Computed values

r2SCAN+rVV10 gives NH4ZrF5·H2O (space group P21/c) a shear modulus of 14.4 GPa, a Young's modulus of 37.6 GPa, a Poisson ratio of 0.31, a density of 2.86 g/cm³, a hydrostatic bulk modulus of 24.1 GPa and a universal anisotropy index of 3.7.